First-principles data

amorphous Ga2O3, Ga atom (neighbours O at 1.82, 1.85, 1.85 and 1.91 Å; nearest metal Ga at 2.87 Å; 2.93 Å from the defect) at an O vacancy (charge +2; the missing O was bonded to 2 Ga; nearest metals Ga at 2.5 Å, Ga at 2.9 Å, Ga at 3.2 Å, Ga at 3.4 Å and Ga at 3.6 Å)
functional: HSE06 ΔSCF on r2SCAN geometries
remark: not checked against measurements; a learned potential made the glass; includes a lasting rearrangement of the glass; without the cell's charged background, about 0.2 eV higher per unit of positive charge
ΔBE(Ga 2p) relative to the Ga mean in the defect-free film: 0.73 eV

cubic magnesium oxide (Fm-3m), Pd-for-Mg substitution, charge -1, spin 1/2, about D4h symmetry, nucleus: Pd with 6 O at 2.24 to 2.38 Å, part of the defect and with the most spin
functional: hybrid DFT (HSE06)
remark: transition-metal guests' couplings missed their lab check; the orbital term is left out, and may be large
¹⁰⁵Pd isotropic hyperfine parameter a: 121 MHz
axial term (A∥ − a)/2 of the hyperfine interaction with the palladium-105 nucleus: 45.5 MHz

HCOO* on N(CH3)2-precovered Mo(110), 2.7 N(CH3)2 nm⁻², surface cell area 1.12 nm²
functional: RPBE//rev-vdW-DF2
remark: the same calculation in rev-vdW-DF2 missed its lab check on clean surfaces
E_f [H2O(g)/CH4(g)/H2(g) reference]: 0.93 eV
change in adsorption energy relative to the clean surface (positive = weaker binding): -0.05 eV

4H-silicon carbide, complex of a H interstitial and a C vacancy defect, C k-site, spin moment 1 μB at q = +2, 0 μB at q = +1, not the ground-state structure at q = +2 but a metastable one
functional: hybrid DFT (HSE06)
remark: one charge is never the lowest (negative U)
generalised configuration coordinate offset ΔQ between the +2 and +1 charge states: 2.00 amu^½ Å
maximum atomic displacement between charge states +2 and +1: 0.31 Å

Ru(acac)2(CO)2 adsorbed on Ru(0001) precovered with 15.7 Zn per nm², 1.59 nm² cell, acac: acetylacetonate
functional: RPBE//rev-vdW-DF2
remark: the same calculation in rev-vdW-DF2 missed its lab check on clean surfaces; it binds differently on the clean surface
change in adsorption energy relative to the clean surface (positive = weaker binding): -0.23 eV

glassy In2O3, O atom (bonded to 4 In at 2.13 to 2.29 Å) (the lower in coupling of 2 such), pristine structure from quench run 7
functional: LAK on r2SCAN geometries
remark: such values missed their lab check; a learned potential made the glass
¹⁷O QCC (C_Q): -1.94 MHz

amorphous 1:1:2 indium-gallium-zinc oxide, O atom (bonded to 2 In and 1 Zn; 3.49 Å from the defect) at an O vacancy with one H 3.1 Å away (charge -1; as H on metal; the missing O was bonded to 1 In, 1 Ga and 2 Zn; the metals nearest to the vacant site are In at 1.7 Å, In at 2.1 Å, Zn at 2.2 Å, Ga at 2.7 Å and Zn at 3.2 Å)
functional: LAK on r2SCAN geometries
remark: such values missed their lab check; a learned potential made the glass; metals trap two of the electrons, and in HSE06 such forms are almost never as stable as charge +1; includes a lasting rearrangement of the glass
¹⁷O QCC (C_Q): 2.65 MHz

SiCl4 adsorbed on Si-terminated PtSi(011) (axes b < a < c) precovered with 17.7 Pt per nm², 1.58 nm² cell
functional: RPBE//rev-vdW-DF2
remark: the same calculation in rev-vdW-DF2 missed its lab check on clean surfaces
energy of adsorption (negative = exothermic): 0.36 eV

shorted capacitor of tetragonal (P4mm) BaTiO3 (001) between Ru(0001) electrodes, 11 cation planes thick, ending in TiO2, hcp Ru strained to fit the film, abrupt single-domain model, planes counted from the interface that the polarization points away from
functional: r2SCAN+rVV10
remark: not checked against measurements
plane-resolved DOS at E = EF in cation plane no. 1: 0.26 per eV per cation
plane-resolved DOS at E = EF in cation plane no. 2: 0.0052 per eV per cation
plane-resolved DOS at E = EF in cation plane no. 3: 0.055 per eV per cation
plane-resolved DOS at E = EF in cation plane no. 4: 0.0015 per eV per cation
plane-resolved DOS at E = EF in cation plane no. 5: 0.19 per eV per cation
plane-resolved DOS at E = EF in cation plane no. 6: 0.0032 per eV per cation

homogeneous gas-phase protolytic reaction between NbCl5 and PH3 producing Nb(PH2)Cl4 and HCl
functional: ωB97M-V//ωB97X-D3(BJ)
ratio of the Eckart tunneling-corrected to the uncorrected rate constant for the highest TS at 100 °C: 1.5
ratio of the Eckart tunneling-corrected to the uncorrected rate constant for the highest TS at 200 °C: 1.3
ratio of the Eckart tunneling-corrected to the uncorrected rate constant for the highest TS at 300 °C: 1.2
ratio of the Eckart tunneling-corrected to the uncorrected rate constant for the highest TS at 400 °C: 1.1

rupture of the Si–N linkage of Si(NH2)(OH)2-NH2, a molecular model of silicon nitride, by HF together with H3PO4 in aqueous medium, extra explicit H2O: 3, etchant: 1 mol/L, preassociated, mechanism: associative
functional: ωB97M-V/SMD//B3LYP-D4
remark: this method missed its lab check
ΔG(separated reactants → reactant complex) at 25 °C: -5.7 kJ/mol
first transition-state free energy referenced to the reactants at infinite separation (silicon–oxygen bond formation, 25 °C): 1.8 kJ/mol
free-energy difference at 25 °C (first intermediate, an adduct, minus separated reactants): -75.1 kJ/mol
TS2 free energy at 25 °C referenced to infinitely separated reactants (Si-F bond forming, 2 H transfers): -30.1 kJ/mol
Gibbs free energy of the second intermediate (adduct) relative to the separated reactants at 25 °C: -99.6 kJ/mol
free energy of the third transition state (Si-O bond breaking) with respect to the isolated reactants at 25 °C: -44.8 kJ/mol

clean Al(111), ordered monolayer of the phosphonic acid C11H25O4P (R-PO(OH)2 → RPO3H* + ½ H2, R = 11-hydroxyundecyl), molecular coverage 4.15 nm⁻², 2 per periodic cell
functional: r2SCAN+rVV10 on rev-vdW-DF2 geometries
remark: not checked against measurements; a thicker slab binds a little more weakly
reaction energy per molecule relative to the uncoated surface and gas-phase molecules (negative = favorable): -3.44 eV

isolated Au atom adsorbed on bare α-SiO2(0001) terminated by Si–O–Si siloxane bridges
functional: r2SCAN+rVV10
remark: this method missed its lab check on barriers
hopping diffusion barrier E_hop along the lowest-barrier direction: 0.053 eV

In:CdS in the wurtzite (P6₃mc) structure at [In] = 5.5×10²⁰ cm⁻³, i.e. 2.78% of the Cd sites, periodic doping, neutral charge state, lattice vectors held at pristine r2SCAN+rVV10 values, SOC off
functional: TASK on r2SCAN geometries
remark: not checked against measurements
ΔEV on doping (host-core aligned): -0.028 eV
spectral weight retained by the valence band edge: 97 %
In contribution to the valence band maximum: 0.1 %
doping-induced conduction band edge shift (aligned at the host cores): -0.150 eV
unfolded spectral weight of the conduction band minimum: 93 %
fraction of the conduction band edge state on indium: 7.5 %

amorphous 1:3:6 indium-gallium-zinc oxide, O atom (neighbours Ga at 1.82 Å (which has 4 O), Ga at 1.84 Å (4 O), Zn at 1.97 Å (4 O)), undefected host, quenched structure no. 6, broadening width 1 eV, energies corrected to reproduce the experimental peak in ZnO
functional: r2SCAN with a full core hole
remark: not checked against measurements; a learned potential made the glass
O K-edge absorption cross section at the 1st of 3 peaks: 1.03 Mb
O K-edge absorption cross section at the 2nd of 3 peaks: 1.20 Mb
σ_peak (O K-edge XAS, peak 3 of 3): 0.36 Mb

GaN(0001), with NH2 on three in four of the top Ga atoms and NH3 on the rest, after adsorbing 3.8 HF per nm², 1.05 nm² cell
functional: r2SCAN+rVV10
remark: the polar slab has an unscreened field
mean net atomic charge (Bader) of added F with 1 Ga neighbours: -0.79 e
mean F-Ga bond distance for added F coordinated to 1 Ga: 1.821 Å